{"compound": "LuMo(PO4)3", "space_group": "R3c", "method": "r2SCAN", "volume [Å³ per atom]": 14.9}
{"compound": "N2 W1 Zn1", "space_group": "P6₃/mmc, hexagonal", "method": "r2SCAN", "volume [Å³ per atom]": 9.9}
{"compound": "Cs3Cu6Ti2ReTe4Se8", "space_group": "P1", "method": "r2SCAN", "G [GPa]": 11, "E [GPa]": 28}
{"compound": "C2 In2 Zr3", "space_group": "P3̄m1, trigonal", "method": "r2SCAN", "K0 [GPa]": 122}